Calculated properties

Compound & Symmetry & Case & Functional & Distance from the Cu atom to its nearest neighbour, Sb (charge -1) [Å] & Displacement of the Cu atom from the lattice site (charge -1) [Å] \\
\hline
zinc-blende GaSb & F-43m & Cu on Ga's site & r²SCAN+rVV10 & 2.50 & 0.05 \\